Simulation summary

Within r2SCAN+rVV10, NaHg6Zn (I-42m) is found to have a net magnetic moment of 0.00 μB/atom. L10-ordered GaMn was studied in r2SCAN, where its net magnetic moment equals 0.00 μB/atom. SrOs2Si2 (I4/mmm) was studied in r2SCAN, where its net magnetic moment equals 0.00 μB/atom. monoclinic AlScLa2O6 (P21/c) was studied in r2SCAN, where its net magnetic moment equals 0.00 μB/atom. Within r2SCAN+rVV10, hexagonal Rh2Cs3Cl9 (P63/mmc) is found to have a net magnetic moment of 0.00 μB/atom. monoclinic W2Bi4O11Te (P2/c) was studied in r2SCANh, where its net magnetic moment equals 0.00 μB/atom. Be3PtTe4 (P42/mmc) was studied in r2SCAN+rVV10, where its net magnetic moment equals 0.00 μB/atom. Within r2SCAN+rVV10, tetragonal ZnGeSb2 (P-42c) is found to have a net magnetic moment of 0.00 μB/atom. orthorhombic Cd2TeO5 (Cmcm) was studied in r2SCAN, where its net magnetic moment equals 0.00 μB/atom. rhombohedral SnMgScLi2Sb (R3m) was studied in HSE06, where its net magnetic moment equals 0.00 μB/atom. Within r2SCAN, trigonal Nb6Mg2YbO11 (P-3m1) (remark: the magnetic order is undecided) is found to have a net magnetic moment of 0.00 μB/atom. tetragonal Cu4MgSb2 (P4/mmm) was studied in r2SCAN, where its net magnetic moment equals 0.00 μB/atom.